PET-OMAD-S (machine-learned potential) run on tetragonal Al₃AsSb₂ (100) surface (I-4m2), 10.6 Å slab finished: surface energy σ = 0.63 J m-2
HSE06 hybrid DFT run on orthorhombic dititanium carbide (100) surface (Pnma), 9.9 Å slab (remark: doubtful: it includes the strain energy of another functional's geometry) finished: surface energy σ = 2.87 J m-2
r2SCAN meta-GGA run on trigonal NiMnSe₂ (10-10) surface (P-3m1), 6.3 Å slab finished: surface energy σ = 0.45 J m-2
HSE06 hybrid DFT run on tetragonal GaAu₂BaSi (P4/nmm) finished: near-Fermi-level density of states (DOS, window half-width ≈ 0.2 eV) = 0.357 states/eV per atom
N12 run on hexagonal Sc₂CS (11-20) surface (P6₃/mmc), 5.1 Å slab finished: valence band maximum below the vacuum level = 3.69 eV
HSE03 run on monoclinic barium bismuth oxyborate (110) surface (C2/m), 9.5 Å slab finished: theoretical direct gap E_g,dir = 3.575 eV
DFT (PBEsol) run on orthorhombic Pd₃TiCa₂Sb₄ (C222), P_Sb (site 1 of 3), 1-in-12 replacement (remark: doubtful) finished: net μ_spin per cell = 0.057 Bohr magnetons, largest on-site spin moment = 0.017 Bohr magnetons
DFT (PBEsol) run on monoclinic PtYCa₂Sr (P2/m) finished: near-Fermi-level density of states (DOS, window half-width ≈ 0.4 eV) = 0.783 states/eV per atom
DFT (PBEsol) run on tetragonal Ti₂CaSrN₄ (P4mm), Srᵢ×, simulation box of 32 atoms (remark: doubtful) finished: largest on-site spin moment = 0.029 Bohr magnetons
HSE06 hybrid DFT run on LaHI2, neutral La vacancy in a sheet, 64-atom cell finished: valence band maximum below the vacuum level = 6.79 eV
r²SCAN+rVV10 run on tetragonal MoFeO₄Cl (P4/nmm), isolated sheet, 1-layer slab (remark: not the ground state) finished: nearest-neighbor distance averaged over all atoms = 1.847 angstrom, thickness t measured between outermost atomic centres = 7.440 angstrom, lattice parameter a = 6.657 angstrom
DFT-LDA run on perovskite IrSrO₃ (Pnma) finished: near-Fermi-level density of states (DOS, window half-width ≈ 0.4 eV) = 0.631 states/eV per atom